DFT results

Within DFT-LDA, BaCaWO₃F₄ in Cc (remark: doubtful: it includes the strain energy of another functional's geometry) is found to have a ΔE_mix vs. Cc Ba₂WO₃F₄ and Cc Ca₂WO₃F₄ of -23.19 meV per atom. Within r2SCAN meta-GGA, MgZn₂Hg₂S₃Se₂ in C2 is found to have an atomic volume of 23.9 Å3/atom. Within SevenNet-0 (machine-learned potential), a TaWN(100) slab in P4/nmm (9.2 Å slab) is found to have a γ_surf of 2.67 J m-2. Within TASK, W_{Al} in B2 nickel monoaluminide in Pm3̄m (sublattice concentration 1/16) is found to have an average DOS within approximately ±0.4 eV of the Fermi level of 0.460 states/eV per atom.